Within r2SCAN+rVV10, the silver aluminum phosphide Ag3AlP2 in P6_3/mmc is found to have a volume of 18 Å³ per atom.